Calculations on a neutral missing oxygen atom (v_O) in Ba2Cr3As2O2 [I4/mmm] (O-rich conditions) with r2SCAN meta-GGA yield a defect formation enthalpy ΔHf of 5.3 eV.

With r2SCAN meta-GGA, we obtain for the intermetallic Y4Co4Ga(001) surface [C2/m] (half a plane of Ga termination above Co) a work function φ of 3.8 eV.